1. GaAl3As2BiSb in Cm, #8: vdW-DF2 mixing energy relative to GaAl3As2Sb2 and GaAl3As2Bi2 in the Cm structure 3.795 meV/atom